We ran HSE06 on InCuRhZr in No. 216 (remark: doubtful: it includes the strain energy of another functional's geometry) and found that its enthalpy of formation is -0.6 eV/atom.

When Ag₃Ni₂Y₃ in No. 189 (-2% biaxial strain in the (0001) plane) is calculated with PBEsol, the strain energy is 6.371 meV per atom and the average in-plane stress (tensile positive) is -2.385 GPa.

We ran r²SCAN on AlLaBi₂O₆ in No. 123 and found that its V/N is 14 Å^3/atom.

When C₁₈H₁₆Cl₂N₄O₂Te₂ in No. 2 is calculated with r2SCAN+D3(BJ), the direction-averaged hole mass m_h (harmonic mean) is 2.203 m₀.